First-principles data

Formula, Symmetry, Method, Shear modulus μ [GPa], Young's modulus E [GPa], Poisson's ratio, Density [g/cc], Hydrostatic bulk modulus [GPa], A_U
SrCaAuBi, "F-43m, no. 216", r²SCAN+rVV10, 22.1, 56.9, 0.29, 7.68, 44.2, 0.92